Q: What does LAK with a full core hole on r2SCAN geometries give for an O atom (neighbours Ga at 1.80 Å (which has 4 O), Ga at 1.98 Å (5 O), In at 2.15 Å (6 O)) in amorphous InGaZnO4 (quenched, defect-free, sample ID 6, 1 eV broadening applied, energy calibrant: measured ZnO peak) (remark: such values missed their lab check; a learned potential made the glass)?
A: The X-ray absorption onset E_onset at the O K edge (0.25 Mb criterion) is 532.11 eV, the centroid energy of the O K-edge absorption spectrum between 528 and 548 eV is 538.64 eV, the O K-edge NEXAFS peak position (1st of 4) is 534.2 eV, the O K-edge absorption peak energy (2nd of 4 peaks) is 537.5 eV, the photon energy at the 3rd of 4 O K-edge absorption maxima is 540.7 eV and the oxygen K-edge absorption peak energy (4th of 4 peaks) is 544.1 eV.